DFT results

Within r²SCAN, Be2 F8 La1 Rb1 [R-3] is found to have a hole effective mass in the ab plane of 11 m_0 and a hole effective mass along [001] of 25 m_0.